NbPd6Ag (#65) / r2SCAN meta-GGA / elastic shear modulus: 63 GPa / Young modulus: 169 GPa
CaAcAl (#194) / r2SCAN meta-GGA / V/N: 33.0 Å³/atom
ferroelectric LiTaO3 / r2SCAN meta-GGA / density: 7.45 g/cm3 / energy relative to competing phases: -38 meV per atom / E_coh per atom: 6.53 eV/atom; vs measured: density 7.5 g/cm³ (single crystal)
Y4IrGa12 (Im-3m) / r2SCAN meta-GGA / net magnetic moment μ: 0.00 Bohr magnetons per atom
Ga2AlN3 (Cmc21), (100) surface / r2SCAN meta-GGA / ionization energy: 6.14 eV
Sc3TaO7 (Cmcm) / HSE06 hybrid DFT / net magnetic moment μ: 0.00 Bohr magnetons per atom
ullmannite-type NiSbSe / r2SCAN+rVV10 / specific surface energy of the easiest face in its most favourable termination: 0.64 J/m²
Ba7Sb3O2 (I4/mmm), (101) surface / r2SCAN meta-GGA / E_surf: 0.45 J/m²
LiPdZn4 (Cmcm) / r2SCAN+rVV10 / elastic shear modulus: 38 GPa / Young modulus: 100 GPa
AgSbTe (#12) / r2SCANh / ΔH_f: -0.07 eV/atom
Mn5V4O12 (C2/c) / r2SCAN+U / calculated smallest direct gap: 0.67 eV
KNaSe (#62), As_Se / the study of a defect (r2SCAN+rVV10, against HSE06's band edges) / defect formation energy (DFE) with E_F at the center of the band gap, under defect-favoring growth conditions: 0.73 eV
Sr3AlO4F (#140) / an estimate of Ce³⁺'s light (r2SCAN+U ΔSCF and a learned potential's force constants, scaled to measurement) / predicted energy of the 5d–4f luminescence of Ce³⁺: 3.19 eV
Th5AsS4 (Immm) / GGA-PBEsol / elastic shear modulus: 41 GPa / Young modulus: 112 GPa
BaTe3 (#113) / the study of doping limits (r2SCAN+rVV10, against HSE06's band edges) / depth of the n-type pinning level below the bottom of the conduction band: 0.25 eV / E_pin(p-type) − E_VBM: -0.14 eV
Ag2BeGeS4 (#82) / r2SCAN meta-GGA / ΔH_f: -0.53 eV/atom